First-principles data

formula	symmetry	case	method	remark	three-axis-averaged transverse orbital Δρ/ρ(0) at Bℓ = 100 T nm (ℓ the mean free path) [%]	three-axis-averaged transverse orbital Δρ/ρ(0) at Bℓ = 1000 T nm (ℓ the mean free path) [%]	orbital magnetoresistance with field parallel to current (average of three axes, B times mean free path = 100 T nm) [%]	orbital magnetoresistance with field parallel to current (average of three axes, B times mean free path = 1000 T nm) [%]
MgAl₂	I4₁/amd	structure optimized with r2SCAN	r2SCAN + Boltzmann transport with a constant mean free path	not checked against measurements	7.8	110	4.6	49
B2 AuZn	-	structure optimized with r2SCAN	HSE06 + Boltzmann transport with a constant mean free path	not checked against measurements; the lattice has imaginary phonons at 295 K in one or more functionals	0.39	15	0.14	5.9